{"formula": "ZrTiSi2", "sg": "Amm2", "xc": "rev-vdW-DF2", "calculated bandgap [eV]": 0.00}
{"formula": "CdAl₄As₄S", "sg": "R3m, rhombohedral", "case": "+1% biaxial strain in the (10-10) plane, other dimensions held", "xc": "PBEsol", "remark": "doubtful", "relative permittivity ε_r (electronic contribution, averaged over directions)": 9.008, "polarization-averaged long-wavelength refractive index": 3.001}
{"formula": "CdHfN₂", "sg": "I-42d, tetragonal", "xc": "HSE06", "calculated min. direct gap [eV]": 3.335}
{"formula": "Cu₂HgO₄", "sg": "I4₁/amd, tetragonal", "xc": "r2SCAN", "density [g/cm3]": 7.462, "mean nearest-neighbour distance [Å]": 1.888, "lattice constant a [Å]": 5.451, "mean distance between the mercury site and the 4 closest atoms [Å]": 2.235}
{"formula": "K₂HgF₅", "sg": "P4/mmm, tetragonal", "xc": "HSE06", "frequency of the lowest Γ-point optical mode (negative values denote imaginary frequencies) [cm-1]": -61.64}
{"formula": "ordered MgSn₀.₅Si₀.₅N₂", "sg": "I-4, tetragonal", "xc": "PBEsol", "density [g/cm3]": 4.274, "mean nearest-neighbour distance [Å]": 1.885, "lattice constant a [Å]": 4.713, "unit-cell edge length c [Å]": 8.796, "mean distance between the magnesium site and the 4 closest atoms [Å]": 2.096}
{"formula": "Hf₂NbPt", "sg": "Fm-3m, cubic", "xc": "r2SCAN+D3(BJ)", "DOS within ~0.2 eV of E_F [states/eV per atom]": 1.056, "average band velocity magnitude at E_F [10⁵ m/s]": 2.927}
{"formula": "Ti₂Cr₂C₃", "sg": "C2/m, monoclinic", "xc": "MACE-MPA-0 (machine-learned potential)", "frequency of the lowest Γ-point optical mode (negative values denote imaginary frequencies) [cm-1]": 179.3}
{"formula": "Ca₃GeO₅", "sg": "P-43m, cubic", "xc": "SevenNet-l3i5 (machine-learned potential)", "mean atomic volume [Å^3/atom]": 14.7}
{"formula": "CsAuS₃", "sg": "C2/c, monoclinic", "xc": "PET-OMat-S (machine-learned potential)", "formation energy per atom [eV per atom]": -0.52}
{"formula": "WCu₂Al", "sg": "P4mm, tetragonal", "xc": "LDA", "calculated bandgap [eV]": 0.00}
{"formula": "Ta₄Pd", "sg": "Fmmm, orthorhombic", "xc": "PBEsol", "elastic Debye temperature θ_D [K]": 239.6}